Calculated properties

Ca2PdSe (R-3m, No. 166) / MS2 (remark: doubtful: it includes the strain energy of another functional's geometry) / E_form -1.14 eV per atom
TaCuSi2 (P4/nmm, No. 129), on the lattice of HfCuSi2 / HSE / lowest optical-branch frequency at the BZ center (negative for an imaginary mode) 88.99 cm⁻¹